Simulation summary

1. Mg/La-doped SiO2 glass (11 cation % Mg and 6 cation % La): a learned potential density 2.510 g/cm³, number density 67.472 atoms/nm³, mean coordination of the cations 4.196
2. Al/Mg-doped SiO2 glass (10 cation % Al and 6 cation % Mg): r2SCAN+rVV10 (remark: a learned potential made the glass) density 2.29 g/cm³
3. amorphous In57Ga33Sn10 oxide: r2SCAN+rVV10 (remark: a learned potential made the glass) density 6.36 g/cm³
4. Zn-Ga-Sn-O glass (cation ratio Zn:Ga:Sn = 57:25:18): r2SCAN+rVV10 (remark: a learned potential made the glass) density 5.682 g/cm³, Young's modulus 100.176 GPa, mean coordination of the cations 4.605, mean bond length 1.985 Å, formation energy -1.715 eV/atom